Computed values

According to harmonic transition-state theory on RPBE//rev-vdW-DF2, Rh(CF3C(O)CC(CF3)O)(CO)2(a) → Rh(CO)2(a) + CF3C(O)CC(CF3)O(a) on rhodium (111) (remark: a ligand is bound by another atom than usual; the saddle has no imaginary mode on a rigid slab; the barrier may be far too high, as the path may not begin at the reactant's lowest pose) has a log10 of the reverse rate constant in s⁻¹ at 300 °C, per site at unit coverages of 9.0.
At the PBEsol at r2SCAN's lattice level, B(Mg)–Ti(Mg) in rock-salt MgO (charge +3, Cs symmetry, local vibrational mode: the 3rd highest of 4, mostly of atoms other than the defect's B) (remark: its lab check passed, but had no case like this) shows a wave number within the harmonic approximation of 845 1/cm.
According to RPBE//rev-vdW-DF2, *CH2 → *CH + *H over Ir(100) (remark: not checked against measurements) has a ΔE_rxn (species adsorbed separately) of -0.71 eV.
According to PBEsol on r2SCAN+rVV10 geometries, a short-circuited metal-ferroelectric-metal capacitor with (001)-oriented Pca21 Hf0.5Zr0.5O2 and RuAl(110) electrodes (8 cation planes thick, ordered alloy, CsCl-type RuAl strained to fit the film, abrupt single-domain model, polarization counted from cubic fluorite, with 1/2 O removed for each outermost cation at its top interface, polarized toward the top interface) (remark: not checked against measurements) has an internal electric field along the film normal (positive along the polarization) of -0.2 MV/cm.
At the r2SCAN meta-GGA level, V_O containing one H in amorphous In_1Ga_1Sn_1O_x (charge -1, with H bonded to In at 1.73 Å, and 2.35 Å from the nearest O) (remark: a learned potential made the glass; this method's wavenumbers just missed their lab check) shows an ω_max of H (harmonic) of 1757 1/cm and a Bader charge of H of -0.36 e.
At the r2SCAN on r2SCAN+rVV10 geometries level, intact adsorbed Pt(MeCp)Me3 on bare Ge(100) in the p(2×2) buckled-dimer reconstruction (coverage 0.78 per nm²) (remark: partly dissociated, with a bond stretched by over 18%; at best metastable, as a reacted form is lower) shows an adsorbate-induced VL shift vs. the surface before adsorption of -0.54 eV.
According to HSE06 ΔSCF on r2SCAN+rVV10 geometries, a Nb atom (bonded to 5 Cl, and to O of the surface) of intact adsorbed NbCl5 on hydroxylated m-HfO2(-111) with terminal and bridging OH coverages of 2.3 and 2.3 nm⁻² (coverage 0.76 per nm²) (remark: not checked against measurements; a bond of the surface opens; less sure, as electrons probably drifted into a level that the hole pulls down; less sure for a transition metal in a compound) has a niobium 3d5/2 core-electron binding energy shift (ΔCEBE) from Nb bonded to 5 Cl in gaseous NbCl5 of -1.81 eV.
According to ωB97M-V/C-PCM//B3LYP-D4, Ti-O bond breaking by HF2⁻(aq) in TiO2 modeled as a Ti(OH)3-OTi(OH)3 cluster (2 further explicit waters, etchant at 1 mol/L, a path on which the metal first binds the new group) (remark: this method missed its lab check; the metal has fewer neighbors than in many solids, so may react far more easily than its film; the metal may hold too few waters; ωB97M-V's barriers on metals are below measured ones; forms with a further bridge, which can be much lower, were left out) has an overall free-energy barrier ΔG‡ (25 °C, largest climb from the reactants or any earlier minimum) of 45.3 kJ mol⁻¹ and a log10 of the pseudo-first-order Eyring rate constant per bond in s⁻¹ at 25 °C and 1 mol/L etchant of 4.9.
According to harmonic transition-state theory on rev-vdW-DF2, the reaction MoH(cyclo[CCHCHCHCH])(CO)3* → MoH(CO)3* + cyclo[CCHCHCHCH]* on Mo(110) (remark: this method missed its lab check on barriers; an adsorbate's ring lies on the surface, and has nearly left its metal; the barrier may be far too high, as the path may not begin at the reactant's lowest pose) has a log10(k_1/s⁻¹), forward step, T = 200 °C of 5.4, a log10(k_1/s⁻¹), forward step, T = 300 °C of 6.7 and a log10(k_1/s⁻¹), forward step, T = 400 °C of 7.7.
At the rev-vdW-DF2 level, the dissociation of adsorbed AlH(CH3)2 into adsorbed Al(CH3)2 and H on CH2CHCH2-precovered Al/Ir-terminated IrAl(110) (2.9 CH2CHCH2/nm²) (1.02 nm² cell) (remark: this method missed its lab check on clean surfaces' barriers; an earlier saddle may be higher; the clean surface's value is doubtful) shows a ΔΔE_TS (covered − clean, each vs. gas phase) of 0.92 eV.
At the HSE06 on r2SCAN geometries level, a Zn atom (bonded to 4 O; 3.67 Å from the defect) at an O vacancy (charge 0; the missing O was bonded to 4 Zn; nearest metals Zn at 1.6 Å, Zn at 1.7 Å, Zn at 1.8 Å, Zn at 2.5 Å and In at 3.0 Å) in amorphous In-Zn oxide (In:Zn = 1:5) (remark: such values missed their lab check; a learned potential made the glass; it may ionize in a larger cell) shows a ⁶⁷Zn NQCC (C_Q) of 14.9 MHz.
According to RPBE, a single Co adatom on the Ru_0.75Ga_0.25 top layer of Ru(0001) (remark: not checked against measurements; the added element's arrangement is assumed) has a lowest-barrier direction's hop activation energy of 0.542 eV.
At the r2SCAN meta-GGA level, an O atom (bonded to 2 In and 1 Ga; 3.18 Å from the defect) at interstitial H (charge -1; as a hydroxyl; nearest metals Ga at 2.4 Å, Ga at 2.7 Å, In at 2.7 Å, Ga at 2.8 Å and In at 3.2 Å) in amorphous ternary oxide containing indium and gallium in a mole ratio of 1 to 5 (remark: such values missed their lab check; a learned potential made the glass; it may ionize in a larger cell; metals trap two of the electrons, and in HSE06 such forms are almost never as stable as charge +1) shows a nuclear quadrupole coupling constant C_Q of ¹⁷O of 4.56 MHz and an EFG asymmetry parameter η of 0.67.
According to harmonic transition-state theory on rev-vdW-DF2, CH3CC(ads) → CH2CC(ads) + H(ads) on Si-terminated Mo5Si3(110) (remark: this method missed its lab check on barriers; the barrier may be too low, as DFT didn't follow the whole path) has a log10(k_1/s⁻¹), forward step, T = 200 °C of -1.9, a log10(k_1/s⁻¹), forward step, T = 300 °C of 0.5, a log10(k_1/s⁻¹), forward step, T = 400 °C of 2.1 and a log10 of the reverse rate constant in s⁻¹ at 300 °C, per site at unit coverages of 3.8.
At the HSE06 hybrid DFT level, Al(Ga)–Ca(Ga) in beta-Ga2O3 in C2/m, no. 12 (charge +1, spin 1, on the Ga site with 6 O at a mean 2.00 Å and the Ga site with 6 O at a mean 2.00 Å, about C1 symmetry, nucleus: Ga with 6 O at 1.93 to 2.07 Å, 2.07 Å from the atom with the most spin) (remark: the isotropic part lacks core polarization) shows a Fermi contact term for ⁶⁹Ga of -21.9 MHz and a Ga-69 dipolar hyperfine constant A_dip (A∥ = A_iso + 2A_dip) of -0.29 MHz.
At the DFT (PBEsol) level, P21/c-phase ZrO2 with 3.12% of the cation sites taken by Y and 1.56% of the anion sites taken by Cl (stress-free, one quasi-random Zr31YO63Cl cell) shows a mean static dielectric constant at fixed strain of 21.0, a minimum principal static dielectric constant (clamped, constant strain) of 17.3, an intermediate principal value of the clamped static dielectric tensor of 21.7 and a maximum principal static dielectric constant, strain-clamped of 24.0.
According to optB86b-vdW, a PtS2 monolayer on a polar single-layer CuGaP2Se6 substrate (√3×√3 on 1×1 cells, rotated by 30°, the polar layer strained to fit, the polar layer's dipole away from PtS2, which lies on its side without the Cu) (remark: not checked against measurements; the polarity is only the starting one, as the polar layer doesn't keep both) has a valence-band maximum (VBM) vs. vacuum above the slab of -5.469 eV and a conduction band edge E_c relative to the vacuum level on the upper side of -4.802 eV.
According to HSE06-D3(BJ)//r2SCAN+rVV10, the reaction O-H* + Si2Cl6 → O-Si(SiCl3)Cl2* + HCl (first ligand exchange; SiCl3 = trichlorosilyl) on anatase TiO2(001) surface hydroxylated with 4.7 singly coordinated (terminal) OH per nm² (1.28 nm² cell) (remark: r2SCAN+rVV10 missed its lab check on barriers; other bonds change too; the path ends above the lowest product, and the step's own rise may be far lower; the saddle may be that of another motion) has an effective energy barrier including the desorption step (largest climb from any state to any later state) of 0.58 eV.
At the HSE06 on r2SCAN geometries level, a Zn atom (neighbours O at 1.94, 2.02, 2.06 and 2.10 Å; nearest metal Zn at 2.93 Å; 4.0 Å from the defect) at an O vacancy holding one H (charge 0; as H on metal; the missing O was bonded to 2 In and 2 Zn; nearest metals Zn at 1.8 Å, Zn at 2.1 Å, In at 2.5 Å, In at 2.8 Å and In at 3.1 Å) in amorphous ternary oxide containing indium and zinc in a mole ratio of 2 to 1 (remark: not checked against measurements; a learned potential made the glass; it may ionize in a larger cell; the isotropic part lacks core polarization; this form is never the stable one in HSE06) shows a Fermi contact term a_iso for ⁶⁷Zn of 32.0 MHz, a smallest-magnitude principal value of the ⁶⁷Zn hyperfine tensor of 27.6 MHz, a principal ⁶⁷Zn HFCC (middle in magnitude) of 29.1 MHz and a principal value of A(⁶⁷Zn) with the largest magnitude of 39.4 MHz.
At the PW6B95-D3(BJ)//ωB97X-D3(BJ) level, the gas-phase oxidative addition Rh(EtCp)(CO) + H2O → RhH(EtCp)(OH)(CO) (remark: the same calculation in ωB97M-V missed its lab check on transition metals' reaction enthalpies) shows a heat of reaction ΔH at 298 K of -41.9 kJ mol⁻¹.
According to r2SCAN+rVV10, a substrate-free ZrO2 film 6 cation layers thick, cut parallel to the (001) plane of the monoclinic P21/c crystal (2×1 cell, bare, doped with 2 Al for Zr and 1 O vacancy per 54 Å² cell, dopants in the outermost cation layer) (remark: not checked against measurements) has an E_sol (α-Al2O3 and m-ZrO2 references) of 0.280 eV per Al and a Δ(E_vac,near − E_vac,far) on doping (faces near to and far from the dopants) of 0.03 eV.
According to r2SCAN+rVV10, the band of the symmetric Ge-H stretch of GeH2 bonded to two Ge (one mode per cell) at the reacting site after the step Ge2H6(g) → Ge2H5* + H* (at neighbouring atoms of two dimers in one row (bare Si and bare Ge)) on clean Si(001)-2×1 (2.4 nm² cell) (remark: the product may have lower forms) has an average length of the stretching bonds of 1.529 angstrom and a bond-parallel Cartesian force constant k_∥ between the two bonded atoms of 16.0 eV/Å².
According to HSE06 at r2SCAN's lattice, P(Si)–Si(Hf) in hafnon (HfO4Si) (charge -1, C1 symmetry) has a mean P–O distance (defect P to 4 O neighbours) of 1.535 angstrom.
According to rev-vdW-DF2, the band of the bend of OH bonded to Si (one mode per cell) at the reacting site after the step O-Hf(C5H5)(NMe2)(OH)* + H2O → O-Hf(C5H5)(OH)2* + HNMe2 (earlier: HfCp(NMe2)3 binds at O-H and loses NMe2 as HNMe2, then H2O replaces the grafted group's NMe2 with OH, releasing HNMe2) on α-cristobalite SiO2(101) with a single-silanol density of 4.9 nm⁻² (1.6 nm² cell) (remark: such values missed their lab check in r2SCAN+rVV10; the product may have lower forms) has a wave number (harmonic) of 1063 1/cm.